Computed values

* CuHgInTe3 (space group I-42d, no. 122): DFT (r2SCAN) magnetization M 0.0 μ_B/atom
* CaO16Se16Zn31 (space group C2, no. 5): r2SCANh magnetization M 0.0 μ_B/atom
* CsCeS2 (space group R-3m): DFT (r2SCAN) (remark: the magnetic order is undecided) magnetization M 0.2 μ_B/atom
* As4HgIn4Se (space group R3m, no. 160): HSE06+D3 magnetization M 0.0 μ_B/atom